First-principles data

r2SCAN gives Cd2F8NaSr (space group Pmmm) a ΔHf of -2.74 eV/atom.
r2SCAN+rVV10 predicts that CeSe4Tl4 (space group C2/m) has an electron density-of-states effective mass of 31 m_e, a CB effective density of states at room temperature of 4.3e+21 cm⁻³, an energy separation between the two lowest conduction bands of 0.00 eV, a hole effective mass mh* of 1.1 m_e, a valence band DOS mass of 2.3 m_e and a 300 K effective density of valence-band states NV of 8.9e+19 cm⁻³.
r2SCAN predicts that BaCu3In3 (space group Pmmn) has a hyperbolic bandwidth of 0.00 eV and an absorptive part ε2 of the interband dielectric function averaged from 800 to 2500 nm of 53.
r2SCAN gives NiPdY2 (space group Pmc21) a bulk resistivity times mean free path along the axis where the product is largest of 22.4 ×10⁻¹⁶ Ω m².
r2SCAN predicts that Li2Ca3N6 (space group Pmma) has a ħω_p (intraband, unscreened) of 2.09 eV, a minimum unscreened ħω_p over polarizations of 1.25 eV, a lowest-energy plasmon of 3.82 eV, an optical transparency window width ΔE above the plasmon of 1.55 eV, a Q_LSP (−ε′/ε″) at 633 nm of 0.93 and a percentage of solar radiation absorbed by an opaque slab of 52 %.
r2SCAN gives O2Sc2Te (space group I4/mmm) a calculated Eg (direct) of 2.01 eV and a calculated SOC-corrected band gap of 0.36 eV.
r2SCAN predicts that Cu2InPt5 (space group Pbam) has a 5d-projected local density of states at the Fermi level per eV per platinum atom of 0.55, a 3d-projected local density of states at the Fermi level per eV per copper atom of 0.24, a 5s-projected local density of states at the Fermi level per eV per indium atom of 0.054 and a 5p-projected local density of states at the Fermi level per eV per indium atom of 0.29.
r2SCAN+rVV10 gives KSbOSe (space group Cc) a splitting of the top two valence bands of 0.36 eV.